Simulation summary

Task: estimate the MACE-MPA-0 (machine-learned potential) result for CaZnOS (space group P3m1, no. 156).
Answer: cell volume per atom 17.7 Å3/atom

Q: What does MS0 give for Ba2CoZnN (space group P4/mmm)?
A: The enthalpy of formation is -0.22 eV per atom.